formula, symmetry, method, remark, energy relative to the composition-weighted average of MgO2 and CaO2 in their Pa-3 forms [meV/atom]
Ca3MgO8, R-3, LDA, doubtful: it includes the strain energy of another functional's geometry, 17.96